Calculated properties

compound  space group  functional  result
HfCr$_{3}$Cu$_{2}$Se$_{8}$  R$\bar{3}$m, #166  DFT (r2SCAN)  Cu-3d N(E$_{F}$) per eV per Cu atom 0.40; Cr-3d N(E$_{F}$) per eV per Cr atom 0.19; Hf-5d N(E$_{F}$) per eV per Hf atom 0.098; Se-4p N(E$_{F}$) per eV per Se atom 0.34
C14H8CdN4O4  P21/c  r2SCAN+rVV10  n-type DOS effective mass 6.2 m₀; conduction-band effective DOS at 300 K 3.9e+20 per cm³; energy separation to the next conduction band 0.00 eV; effective mass (holes) 4.7 m₀; density-of-states mass m$_{d}$* for holes 5.6 m₀; N$_{v}$ at 300 K 3.4e+20 per cm³
PdPt2Ga2  R-3m  DFT (r2SCAN)  shear modulus 52.6 GPa; Young's modulus of elasticity 144 GPa; Poisson coefficient 0.37; mass density 14.2 g/cm³; bulk modulus 175 GPa; universal anisotropy index A^U 2.0
KTlAgBr6  C2  r2SCAN+rVV10  Ag–Br nearest-neighbor distance 2.61 Å; Tl–Br nearest-neighbor distance 2.65 Å; K–Br nearest-neighbor distance 3.22 Å
Tl3La2CeS6  C2/m  r2SCAN+rVV10 shifted to the HSE06 gap  absorption threshold for vertical transitions at α = 1 μm⁻¹ 2.90 eV; calculated absorption onset relative to the band gap 0.34 eV; absorption threshold for vertical transitions at α = 10 μm⁻¹ 5.20 eV; 589 nm absorption coefficient due to k-conserving transitions 0.00 per μm; photovoltaic efficiency limit of a 0.5 μm film from direct optical transitions 2.9 %
Y12InGa7  I4/mcm  DFT (r2SCAN)  ⟨q$_{Bader}$⟩(Y) 1.46 e; ⟨q$_{Bader}$⟩(In) -2.25 e; ⟨q$_{Bader}$⟩(Ga) -2.19 e
Ni$_{5}$ScSb  P4/mmm, #123  DFT (r2SCAN)  interband imaginary permittivity ε″ at 0.5 eV 18; interband imaginary permittivity ε″ at 0.75 eV 57; interband imaginary permittivity ε″ at 1 eV 49; interband imaginary permittivity ε″ at 1.25 eV 57; interband imaginary permittivity ε″ at 1.5 eV 50; interband imaginary permittivity ε″ at 2 eV 27
CuSrSi$_{2}$  P2$_{1}$/m, #11  DFT (r2SCAN)  N(E$_{F}$) 0.25 per eV per atom
Ce$_{2}$PbRb$_{3}$S$_{6}$  C2/m, #12  hybrid DFT (HSE06)  calculated band gap 0.3 eV
Ta$_{2}$O$_{9}$Se$_{2}$  P2$_{1}$/c, #14  r2SCAN with spin–orbit coupling  spin-splitting energy ΔE (VB) 0.00 meV; spin-splitting parameter α of the valence band 0.00 eV Å; spin-orbit-induced spin splitting in the conduction band 0.00 meV; conduction-band spin-splitting constant α 0.00 eV Å
Al$_{12}$RuMn  Amm2, #38  DFT (r2SCAN)  C$_{11}$ 173 GPa; C$_{12}$ 58.6 GPa; C$_{13}$ 68.0 GPa; C$_{22}$ 258 GPa; C$_{23}$ 39.3 GPa; C$_{33}$ 214 GPa
K5(AsO4)F2  Amm2  DFT (r2SCAN)  m$_{e}$* along b 0.54 m₀; effective mass of electrons along the crystallographic a axis 0.56 m₀; m$_{e}$* along c 0.56 m₀
PtPdNb  Pmmm, #47  DFT (r2SCAN)  interband imaginary permittivity ε″ at 0.5 eV 41; interband imaginary permittivity ε″ at 0.75 eV 27; interband imaginary permittivity ε″ at 1 eV 22; interband imaginary permittivity ε″ at 1.25 eV 21; interband imaginary permittivity ε″ at 1.5 eV 23; interband imaginary permittivity ε″ at 2 eV 22
SnK$_{4}$Te$_{2}$Se$_{2}$  Pnma, #62  r2SCAN+rVV10  C$_{44}$ 11.2 GPa; C$_{55}$ 10.1 GPa; C$_{66}$ 12.0 GPa
Li$_{8}$N$_{2}$Te  I4$_{1}$md, #109  DFT (r2SCAN)  shear modulus 39.6 GPa; Young's modulus of elasticity 94.0 GPa; Poisson coefficient 0.19; mass density 2.68 g/cm³; bulk modulus 50.1 GPa; universal anisotropy index A^U 0.02
UK$_{2}$RbBr$_{6}$  R3, #146  r2SCAN+U  m$_{e}$* along c 30 m₀